DFT results

hexagonal S6SnV3 (P6322, no. 182) | r²SCAN | average Bader volume of Sn: 24.3 Å3 | average Bader volume of V: 9.2 Å3 | average Bader volume of S: 23.6 Å3
tetragonal ClF5TcTl2 (I4mm, no. 107) | r²SCAN | average Bader volume of Tl: 29.5 Å3 | average Bader volume of Tc: 10.4 Å3 | average Bader volume of Cl: 26.3 Å3 | average Bader volume of F: 15.5 Å3
Ni8Pt6Zn (P-1) | r²SCAN | average Bader volume of Ni: 10.4 Å3 | average Bader volume of Pt: 16.6 Å3 | average Bader volume of Zn: 10.0 Å3
triclinic C12H8O10P2W2 (P-1, no. 2) | r2SCAN+rVV10 | average Bader volume of W: 13.6 Å3 | average Bader volume of H: 7.2 Å3 | average Bader volume of C: 11.4 Å3 | average Bader volume of P: 14.5 Å3 | average Bader volume of O: 19.4 Å3
monoclinic Ba2Bi2CuF14Mg (C2/c, no. 15) | r2SCAN+U | average Bader volume of Ba: 24.3 Å3 | average Bader volume of Bi: 16.4 Å3 | average Bader volume of Cu: 9.2 Å3 | average Bader volume of Mg: 5.0 Å3 | average Bader volume of F: 14.8 Å3
tetragonal AgCaY2 (P4mm, no. 99) | r²SCAN | average Bader volume of Ca: 18.1 Å3 | average Bader volume of Y: 32.3 Å3 | average Bader volume of Ag: 36.5 Å3
Ca3Pt3Tl2Pb (Amm2) | r²SCAN | average Bader volume of Ca: 13.6 Å3 | average Bader volume of Pt: 29.3 Å3 | average Bader volume of Tl: 26.1 Å3 | average Bader volume of Pb: 26.4 Å3
rhombohedral Fe11Si4V (R-3m, no. 166) | r²SCAN | average Bader volume of V: 8.9 Å3 | average Bader volume of Fe: 10.8 Å3 | average Bader volume of Si: 12.5 Å3